Calculations on AgCuHgSe₂SiTe₂ (C2, no. 5) with PET-OMat-S (machine-learned potential) yield a V/N of 27.7 Å^3/atom.

With HSE, we obtain for Bi₂NiTi₆ (P6̄2m, no. 189) a heat of formation of -0.24 eV per atom.